Calculated properties

compound  space group  method  compression modulus [GPa]
Al3NAs2  I-4m2  PET-OMAD-S (machine-learned potential)  91
LiInSe$_{2}$ (lithium indium diselenide)  R-3m, No. 166  DFT-PBE  41
tetragonal palladium oxide  P4$_{2}$/mmc, No. 131  DFT-PBEsol  181
TaNbSi  P3m1, No. 156  DFT-PBEsol  171